First-principles data

With r²SCAN + spin-orbit coupling + Boltzmann transport with a constant mean free path, we obtain for W5Si3 in I4/mcm (r2SCAN structure) (remark: not checked against measurements) a transverse ordinary magnetoresistance Δρ/ρ0 (three-axis mean, B × mean free path = 100 T·nm) of 1.5 %, a transverse ordinary magnetoresistance Δρ/ρ0 (three-axis mean, B × mean free path = 1000 T·nm) of 48 %, an orbital magnetoresistance with field parallel to current (average of three axes, B times mean free path = 100 T nm) of 0.47 % and an orbital magnetoresistance with field parallel to current (average of three axes, B times mean free path = 1000 T nm) of 10 %.
With r²SCAN, we obtain for H interstitial defect in a low-density amorphous InGaZnO4 network (4.75 g cm⁻³) (charge -1, H bonded to an O whose neighbours are Ga at 1.85 Å, In at 2.40 Å, In at 2.46 Å, next O at 1.58 Å from the H) (remark: a learned potential made the glass; this method's wavenumbers just missed their lab check) an O-H stretching mode frequency (harmonic) of 2815 cm-1, an O–H distance of 1.009 Å and a net charge on H by Bader partitioning of 0.62 e.
Calculations on the reaction [CH3O3S]* + MoCl5 → Cl* + [CH3O3S]MoCl4 at a full inhibitor layer of methanesulfonic acid (bound by MeSO3H + NH2* → CH3SO3* + NH3; 3.4 per nm²), less one molecule per cell, on amorphous Si3N4 with surface densities of 4.3 NH2 and 4.3 NH per nm² (surface cell area 1.16 nm²) with optB88-vdW//r²SCAN+rVV10 (remark: not checked against measurements; from a constrained structure, not a true saddle; its edge-sharing tetrahedra may be unusually reactive; one patch of a glass that a learned potential made; the slab has a lower form) yield an apparent activation energy relative to the separated reactants of 1.73 eV and an activation barrier relative to the adsorbed state of 2.91 eV.
With ωB97M-V//PBE0-D3(BJ), we obtain for the gas-phase reaction AlH2(MeCp) → AlH + cyclo[C(CH3)CHCH2CHCH] (remark: not checked against measurements) a heat of reaction, ΔH, at 298 K of 201.5 kJ/mol.
With transition-state theory on HSE06-D3(BJ)//r²SCAN+rVV10, we obtain for the reaction H* + H* → H2(g) (recombinative desorption) at neighbouring atoms of two dimers in one row (Ge-H and Ge-H) on otherwise clean Si(001)-2×1, with its top two layers of Ge (2.36 nm² supercell) (remark: r2SCAN+rVV10 missed its lab check on barriers; the reference surface relaxed to a lower form) a lg(k/s⁻¹) at 400 °C of 2.7, a lg(k/s⁻¹) at 600 °C of 5.1, a lg(k/s⁻¹) at 800 °C of 6.7 and a lg(k/s⁻¹) at 1000 °C of 7.7.
With HSE06-D3(BJ)//r²SCAN+rVV10, we obtain for the ligand transfer O* + Hhfac → O-H* + hfac*, which hands hfac to a top Al atom (originally bonded to 3 O) on bare α-Al2O3(0001) (1.37 nm² cell) (remark: not checked against measurements; a barrierless path may exist; a higher saddle may lie on the way; a lower path may exist; the saddle covers only a later part of the step; the saddle covers only part of the step; the saddle may be that of another motion) a reverse barrier of -0.02 eV.
With transition-state theory on optB88-vdW//r²SCAN+rVV10, we obtain for the reaction O-H* + MoO2Cl2 → O-MoO2Cl* + HCl at a full inhibitor layer of acetic acid (bound by AcOH + OH* → C2H3O2* + H2O; 3.4 per nm²), less one molecule per cell, on a-SiO2 (4.1 OH/nm²) (1.45 nm² supercell, gas pressure 10 Pa) (remark: not checked against measurements; one patch of a glass that a learned potential made; the separated products may be too high; the slab has a lower form; with estimated vibrations) an Arrhenius desorption energy E_des of the gaseous product, T = 400 °C of 0.36 eV and a log10 of the first-order rate constant for desorption of the gaseous product in s⁻¹ at 400 °C of 12.7.
With r²SCAN+rVV10, we obtain for O2 on hydroxylated wz-ZnO(10-10) (3.0 terminal OH, 3.0 bridging OH, 3.0 H2O per nm²) (molecular adsorption, coverage 0.75 nm⁻²) a nearest nonbonded approach of adsorbate O to surface Zn of 3.33 Å and a largest change in O–O bond distance upon adsorption of 0.000 Å.
Calculations on the step along [011] on the Al-ended (100) surface of NiAl in Pm-3m (unreconstructed, one layer high, from the vicinal (6 -1 1) surface with terraces 12.2 Å wide, third lowest-energy edge termination in PBEsol at midway chemical potentials, whose least coordinated atom is Al with 4 neighbours, with 1 more Al atom per period than the crystal and its terraces would have, for the Al atom with 8 neighbours within 2.98 Å) with GGA-PBEsol yield an outward relaxation perpendicular to the vicinal surface relative to the bulk-terminated position of -0.11 Å and an average bond length change relative to bulk of -0.3 %.
With PBEsol (partly with r²SCAN force constants) + T-matrix and Boltzmann transport, we obtain for a Zn_Si center in 4H-silicon carbide in P63mc, No. 186 (4H structure, hexagonal Si lattice site, charge-neutral, spin moment 2 μB per defect, 1×10²⁰ defects per cm³) (remark: the same calculation in r2SCAN missed its lab check; leaves out scattering by the defect's spin or reorientation; rough, as its electronic state depends on the k-points; sensitive to a small gap between the defect's levels) an average phonon-defect scattering rate at 2 THz due to force-constant changes only of 0.37 ns⁻¹, an average phonon-defect scattering rate at 3 THz due to force-constant changes only of 1.9 ns⁻¹, an average phonon-defect scattering rate at 4 THz due to force-constant changes only of 6.0 ns⁻¹, an average phonon-defect scattering rate at 6 THz due to force-constant changes only of 62 ns⁻¹, an average phonon-defect scattering rate at 8 THz due to force-constant changes only of 130 ns⁻¹ and an average phonon-defect scattering rate at 12 THz due to force-constant changes only of 120 ns⁻¹.
Calculations on Cu on Si's site in Si2N2O in Cmc21 (in its lowest form at each charge) with r²SCAN (remark: not checked against measurements) yield a charge-state transition level (-2/-3) referenced to the VBM of 4.82 eV, a shift per unit pressure of the (-2/-3) defect level measured from the valence band edge, ET − EV of 27 meV/GPa and a linear pressure coefficient of E_CBM − ε(-2/-3) of 39 meV/GPa.
Calculations on Pca2₁ ZrO2 with 12.5% V on cation sites and 6.25% N on anion sites (unstressed, one Zr28V4O60N4 special quasi-random structure, single-domain, long axis labelled 1, positive 3 along the polarization relative to the fluorite parent phase) with HSE (remark: not checked against measurements; the polar phase is strongly distorted; a more distorted form of the stress-free polar phase is lower) yield an elastic constant C44 of 71 GPa, an elastic constant C55 of 35 GPa and an elastic constant C66 of 77 GPa.
Calculations on MoO2Cl2 adsorbed on a full inhibitor layer of aniline (bound by aniline → C6H6N* + ½ H2; 1.9 per nm²) on clean Ru(0001) surface (surface cell area 1.57 nm²) with optB88-vdW//r²SCAN+rVV10 (remark: not checked against measurements) yield an adsorption energy for molecular (undissociated) adsorption, negative if favourable of -2.75 eV.
Calculations on the reaction Si-O + NH3 → Si-NH2 + H-O of one molecule with one Si-O bond in amorphous phosphosilicate with a 1:8 phosphorus-to-silicon atom ratio (represented by Si32P4O74) (at one 1.63 Å bond picked for a low transition state and for a low product, with the attacked Si bonded to 4 O, and the leaving O to 1 P and 1 Si at an angle of 155° to the bond) with r²SCAN+rVV10 (remark: the glass is a bond-switching model) yield a zero-point correction ΔE_ZPE for the intact molecule adjacent to the bond before reaction (vs. isolated molecule and pristine glass) of 0.15 eV and a zero-point energy correction to the reaction energy (relative to the free gas and the empty glass) of 0.07 eV.
With GGA-PBEsol, we obtain for Re migration by the vacancy mechanism in Rh in Fm-3m (path: the lowest for long-range travel, on Rh's site, paired with a vacancy of Rh) an Em of 2.73 eV.
With a collision-limit estimate on PBE0-D3(BJ), we obtain for the gas-phase reaction SbMe2(NiPr2) → SbMe2 + NiPr2 (remark: not checked against measurements) a maximum possible log10 k∞ at 200 °C, k∞ in s⁻¹ of -2.7, a maximum possible log10 k∞ at 300 °C, k∞ in s⁻¹ of 1.2 and a maximum possible log10 k∞ at 400 °C, k∞ in s⁻¹ of 4.0.
Calculations on acetylacetone (enol) adsorbed on bare Si(100), with buckled dimers (p(2×2)) (molecular adsorption, coverage 0.85 nm⁻²) with r²SCAN+rVV10 (remark: at best metastable, as a reacted form is lower in r2SCAN+rVV10) yield a net atoms-in-molecules (Bader) charge on the adsorbate of -1.43 e and a vacuum level shift ΔE_vac due to adsorption of -0.44 eV.
Calculations on a Si dangling bond (backed by three Si, a centre of the Pb family) near the interface of SiO2/Si0.75Ge0.25(110) interface with the Si0.75Ge0.25 strained to Si (0.7 Å into the Si0.75Ge0.25 from interface 2, total charge +1, reaction: Si-H → bare Si + H in a nearby bond) with HISS (remark: one path at one site in one model; may include a change elsewhere in the stack; the same calculation in HSE06 missed its lab check) yield a reverse barrier of 0.84 eV.
Calculations on an In atom (neighbours O at 1.99, 2.02, 2.09 and 2.16 Å; nearest metal In at 3.04 Å; 2.07 Å from the defect) at an O vacancy (charge +2; the missing O was bonded to 4 In; nearest metals In at 2.1 Å, In at 2.3 Å, In at 2.3 Å, In at 2.6 Å and Zn at 3.0 Å) in amorphous In-Zn-O with In:Zn = 1:1 with r²SCAN (remark: such values missed their lab check, which had only other elements; a learned potential made the glass) yield a ¹¹⁵In quadrupole coupling C_Q (eQV_zz/h) of -397 MHz and an electric-field-gradient (EFG) asymmetry η of 0.38.
Calculations on loss of one H from SiHOC(CF3)(CHC(CF3)(O))* to form SiOC(CF3)(CHC(CF3)(O))* and H* on iridium (211) with optB88-vdW//rev-vdW-DF2 (remark: the same calculation in rev-vdW-DF2 missed its lab check; the saddle has no imaginary mode on a rigid slab; the saddle is mainly another motion than the bond's breaking) yield an activation energy from the adsorbed reactant of 0.00 eV.
With PBEsol + Boltzmann transport with a constant mean free path, we obtain for monoclinic Nb6C5 in C2/m (r2SCAN structure, axes c < a < b) (remark: not checked against measurements) a transverse ordinary magnetoresistance Δρ/ρ0 (three-axis mean, B × mean free path = 100 T·nm) of 2.2 %, a transverse ordinary magnetoresistance Δρ/ρ0 (three-axis mean, B × mean free path = 1000 T·nm) of 67 %, an orbital magnetoresistance with field parallel to current (average of three axes, B times mean free path = 100 T nm) of 0.93 % and an orbital magnetoresistance with field parallel to current (average of three axes, B times mean free path = 1000 T nm) of 19 %.
With optB88-vdW//rev-vdW-DF2, we obtain for the formation of SiH2CH3* and an adsorbed hydrogen atom from SiH3CH3* on silicon-terminated C49-type TiSi2(021) (Miller indices for a < c < b) (remark: the same calculation in rev-vdW-DF2 missed its lab check; DFT didn't follow the whole path) an activation energy from the adsorbed reactant of 0.17 eV and a saddle-point energy with respect to the gaseous reactant of -0.18 eV.
With ωB97X-D3(BJ), we obtain for gaseous ZrCl3(OSiH3)⁺ (doublet, cation of: trichloro(siloxo)zirconium) a maximum Cl-Zr-O angle of 115 deg.
With r²SCAN+rVV10, we obtain for a substrate-free HfO2 film with a thickness of 8 cation layers, cut parallel to the (101) plane of the polar Pca21 crystal (polar c axis, NH2⁻ groups added to the positive face and H⁺ ions to the negative face, 1 of each per 36 Å² surface cell) (remark: not checked against measurements) an interlayer relaxation between cation layers 1 and 2 relative to the bulk (numbered from the positive polar surface) of -9.3 %, an interlayer relaxation between cation layers 2 and 3 relative to the bulk (numbered from the positive polar surface) of 2.2 %, an interlayer relaxation between cation layers 3 and 4 relative to the bulk (numbered from the positive polar surface) of 0.2 %, an interlayer relaxation between cation layers 4 and 5 relative to the bulk (numbered from the positive polar surface) of 0.3 %, an interlayer relaxation between cation layers 5 and 6 relative to the bulk (numbered from the positive polar surface) of -1.7 % and an interlayer relaxation between cation layers 6 and 7 relative to the bulk (numbered from the positive polar surface) of 5.5 %.